DFT results

scalar-relativistic Hartree-Fock run on an isolated pair of neutral V and Ru atoms, lowest electronic state found, relative to the separate atoms (remark: not checked against measurements) finished: interaction energy (0.25 Å apart) = 10375.6 eV, interaction energy (0.3 Å apart) = 6848.3 eV, interaction energy (0.35 Å apart) = 4577.5 eV, interaction energy (0.4 Å apart) = 3194.2 eV, interaction energy (0.45 Å apart) = 2296.7 eV, interaction energy (0.5 Å apart) = 1686.5 eV
scalar-relativistic Hartree-Fock run on N–V pair (neutral atoms, isolated), lowest state found, referenced to the free atoms (remark: not checked against measurements) finished: interaction energy (1.4 Å apart) = 1.820 eV
scalar-relativistic r2SCAN run on an isolated pair of neutral Ti and Zn atoms, lowest electronic state found, relative to the separate atoms (remark: not checked against measurements) finished: interaction energy (0.2 Å apart) = 11979.3 eV, interaction energy (0.25 Å apart) = 7275.1 eV, interaction energy (0.3 Å apart) = 4692.2 eV, interaction energy (0.35 Å apart) = 3199.3 eV, interaction energy (0.4 Å apart) = 2281.9 eV, interaction energy (0.45 Å apart) = 1632.5 eV
scalar-relativistic CCSD(T) run on N–Au pair (neutral atoms, isolated), lowest state found, referenced to the free atoms (remark: not checked against measurements) finished: interaction energy (0.2 Å apart) = 8665.1 eV, interaction energy (0.25 Å apart) = 5357.7 eV, interaction energy (0.3 Å apart) = 3494.0 eV, interaction energy (0.35 Å apart) = 2345.7 eV, interaction energy (0.4 Å apart) = 1630.8 eV, interaction energy (0.45 Å apart) = 1170.4 eV